Simulation summary

We ran r2SCAN ΔSCF on r2SCAN+rVV10 geometries on a C atom (in C2H5; bonded to 3 H and C) of reacted AlEt3 (split into C4H10Al (on Hf and O) and C2H5 (on Hf)) on bare monoclinic-phase HfO<sub>2</sub> (001) substrate (coverage 0.95 per nm²) (remark: not checked against measurements; the surface is metastable, as it has a lower form; other products may be lower) and found that its core-level C 1s binding-energy shift (relative to C bonded to 3 H and C in gaseous AlEt3) is -0.75 eV, its initial-state part of the C 1s shift (relative to C bonded to 3 H and C in gaseous AlEt3) is 0.64 eV and its final-state (screening) part of the C 1s shift (relative to C bonded to 3 H and C in gaseous AlEt3) is -1.39 eV.